cubic ZnSe was studied in r2SCAN meta-GGA, where its B0 equals 66 GPa. Measurements on it find a bulk modulus of 60 GPa (zincblende).
InAlO3 in R3c, No. 161 was studied in MACE-MPA-0 (machine-learned potential), where its B0 equals 167 GPa.
Within PET-MAD-S 1.6 (machine-learned potential), YSc6InN8 in C2/m is found to have a B0 of 182 GPa.
Within DFT (PBEsol), hcp Co in P63/mmc is found to have a B0 of 243 GPa. Experimentally, Co (P63/mmc) has a bulk modulus of 187 GPa (polycrystal, 298 K).